Formula	System	Theory	Remark	Result
Al:HfO2 in the antipolar Pbca phase, 6.25 cation% Al, with compensating V_O on 1.56% of O sites	on a (001) polar-phase template at -1% epitaxial strain, in its own energetically favored orientation, one Hf30Al2O63 quasirandom configuration	r2SCAN+rVV10	-	volume/cation 32.25 Å^3; σ_∥ (mean in-plane stress, tensile positive) -2.4 GPa
w-AlN:Sc with Sc at 41.7% of cation sites	(0001)-oriented film at -1% biaxial strain, single Al28Sc20N48 special quasirandom structure, lowest unconstrained polarization-switching path found for 48 formula units	r2SCAN+rVV10	-	V_TS per cation 23.73 Å^3; axial ratio c/a at the transition state 1.561; theoretical energy band gap (at the transition state) 3.40 eV
wurtzite Al0.75Sc0.25N with In on 4.17% of the cation sites	stress-free, one quasi-random Al34Sc12In2N48 cell, uniform polarization reversal through the layered hexagonal structure	r2SCAN+rVV10	-	V_TS per cation 21.72 Å^3; axial ratio c/a at the transition state 1.281; theoretical energy band gap (at the transition state) 2.33 eV
w-Al0.83Sc0.17N:La with La at 2.08% of cation sites	cell relaxed to zero stress, single Al39Sc8LaN48 SQS, all units switched together via the layered hexagonal phase	r2SCAN+rVV10	-	V_TS per cation 21.17 Å^3; axial ratio c/a at the transition state 1.281; theoretical energy band gap (at the transition state) 2.60 eV
tetragonal (P42/nmc) Hf0.5Zr0.5O2 with Lu on 6.25% of the cation sites and compensating vacancies on 1.56% of the O sites	clamped to the polar phase's (111) plane at -2% biaxial strain, in its own lowest orientation, one quasi-random Hf15Zr15Lu2O63 cell	r2SCAN+rVV10	the tetragonal cell is distorted, and is tetragonal only on average	volume/cation 33.35 Å^3; σ_∥ (mean in-plane stress, tensile positive) -2.0 GPa
w-GaN:Sb with Sb at 25% of cation sites	stress-free, one Ga36Sb12N48 SQS, most favourable unconstrained ferroelectric reversal path identified in a cell of 48 f.u.	r2SCAN+rVV10	the saddle is unconfirmed	V_TS per cation 25.52 Å^3; axial ratio c/a at the transition state 1.629; theoretical energy band gap (at the transition state) 0.66 eV
NaCl-type AlN with 12.5% Mg and 12.5% Zr substitution on the cation sublattice	fully relaxed, single Al36Mg6Zr6N48 SQS	r2SCAN+rVV10	-	volume/cation 18.09 Å^3
wurtzite AlN with Sb on 4.17% of the cation sites	stress-free, one quasi-random Al46Sb2N48 cell	r2SCAN+rVV10	-	volume/cation 21.26 Å^3; lattice parameter ratio c/a 1.619; mean u parameter 0.3858